Computed values

We ran DFT (LDA) on Ge7Si5 in P3m1, #156 and found that its computed smallest direct gap is 0.262 eV.